crystal	symmetry	functional	remark	energy of mixing from Ag2B2S3Se and Ag2B2Te3Se in the C2 structure [meV/atom]
Ag2B2Te2SSe	C2	PBEsol	doubtful: the cell and its end members may not have kept one structure	2.798